{"compound": "monoclinic HfO2", "space_group": "P21/c", "system": "interstitial O, net spin 1 μB at charge -1 and 0 μB at charge -2", "method": "DD-r2SCAN", "remark": "one charge is never the lowest (negative U); such values missed their lab check", "emission width at 0 K (electron capture at charge -1) [eV]": 0.63}
{"compound": "Hf0.5Zr0.5O2 in the antipolar Pbca phase with Mo substituting on 12.5% of cation sites and cation vacancies on 6.25% of cation sites compensating the charge", "system": "zero external stress, random alloy modelled by one Zr14Hf12Mo4O64 SQS", "method": "HSE06 on r2SCAN+rVV10 geometries", "remark": "not checked against measurements", "highest filled level relative to the polar Pca21 phase's (aligned at the anions) [eV]": -0.01, "lowest empty level relative to the polar Pca21 phase's (aligned at the anions) [eV]": -0.16}